| compound | space group | theory | result |
|---|---|---|---|
| OsCl4 | Cmmm | r2SCAN+rVV10 | me* 4.30 m_e |
| Y2PdAl6Si4 | R-3m | DFT (r2SCAN) | mean imaginary part of the interband dielectric function from 800 to 2500 nm 19 |
| LiPa2Br11 | Ibam | r2SCAN+rVV10 | volume 39.3 Å³ per atom |
| CrZn15 | P-6m2 | DFT (r2SCAN) | volume 14.1 Å³ per atom |
| Ra2ReF8 | C2/m | DFT (r2SCAN) | volume 19.6 Å³ per atom |
| Ag2SnTe3 | Cc | r2SCAN+rVV10 | 44 component of the elastic stiffness tensor in Voigt notation 10.9 GPa; 55 component of the elastic stiffness tensor in Voigt notation 9.8 GPa; 66 component of the elastic stiffness tensor in Voigt notation 13.7 GPa; 15 component of the elastic stiffness tensor in Voigt notation 6.7 GPa; 25 component of the elastic stiffness tensor in Voigt notation -4.6 GPa; 35 component of the elastic stiffness tensor in Voigt notation -0.1 GPa |
| ZrNb3Co8 | P3m1 | DFT (r2SCAN) | 11 component of the elastic stiffness tensor in Voigt notation 283 GPa; 12 component of the elastic stiffness tensor in Voigt notation 158 GPa; 13 component of the elastic stiffness tensor in Voigt notation 141 GPa; 33 component of the elastic stiffness tensor in Voigt notation 288 GPa; 44 component of the elastic stiffness tensor in Voigt notation 47.7 GPa; 14 component of the elastic stiffness tensor in Voigt notation 4.7 GPa |
| NiMn2V3(PO4)6 | R3 | r2SCAN+U | 11 component of the elastic stiffness tensor in Voigt notation 229 GPa; 12 component of the elastic stiffness tensor in Voigt notation 95.2 GPa; 13 component of the elastic stiffness tensor in Voigt notation 90.6 GPa; 33 component of the elastic stiffness tensor in Voigt notation 211 GPa; 44 component of the elastic stiffness tensor in Voigt notation 45.0 GPa; 14 component of the elastic stiffness tensor in Voigt notation -1.8 GPa |